Calculated properties

[ωB97X-D3(BJ)] gaseous La(iPr-fmd)3, name: tris(N,N'-diisopropylformamidinato)lanthanum: r(La-N) (center to ligand) = 2.528 angstrom, smallest angle between two La–N bonds at the same La atom = 54 degrees, maximum bond angle θ(N-La-N) = 143 degrees